## Sc₄Au₂AgGa (R3̄m, rhombohedral)
HSE06 results
remark: doubtful: it includes the strain energy of another functional's geometry
formation energy: -0.68 eV per atom

## SrMgSe₂ (R3̄m, rhombohedral), (101̄0) surface, 9.5 Å film
HISS results
remark: doubtful: the cells may differ in a second way, such as a distortion that only some of them made, so their differences needn't come from the stated change
calculated smallest direct gap: 2.006 eV

## TiCuSb (I4/mmm, tetragonal), (001) surface, 20.1 Å film
LDA results
remark: doubtful: it includes the strain energy of another functional's geometry
surface energy: 1.03 J/m²

## Pd9CuSn2 (P4/mmm), Ag substituting for Pd (site 1 of 4), 1 in 18
PBEsol results
density of states within about 0.4 eV of the Fermi level: 0.755 states/eV per atom

## Sc₄ZrCu (P4/mmm, tetragonal), neutral oxygen interstitial, 24-atom cell, from the pure elements
r2SCAN results
formation energy: -6.41 eV

## Pb2CdS2Se (P1), (010) surface, 4.2 Å film
GAM results
remark: doubtful: it includes the strain energy of another functional's geometry
surface energy: 0.12 J/m²

## Hf₂ZrTiSe₈ (P1, triclinic), chlorine atom occupying a selenium lattice site (site 4 of 8), 1 in 16
r2SCAN results
remark: doubtful: it includes the strain energy of another functional's geometry
substitution energy: -0.47 eV

## In3Ga2AsSb4 (Imm2), (100) surface, 8.9 Å film
LDA results
electron affinity: 4.30 eV